First-principles data

compound, space group, system, method, electron effective mass m* [m0]
Sb4Se3Te3, Pmn21, +0.5% biaxial strain in the (010) plane, PBE+D3(BJ), 0.11